ordered HfSe1.5S1.5 (Pm) by r²SCAN+D4 -> shear modulus 21 GPa, Young's modulus 53 GPa